Simulation summary

At the r2SCAN+rVV10 level, CsTlSiSe2S [C2/m] shows a volume of 32 Å³/atom. At the r2SCAN+rVV10 level, tetragonal Rb2TeI2Br4 [No. 87] shows a volume of 37 Å³/atom.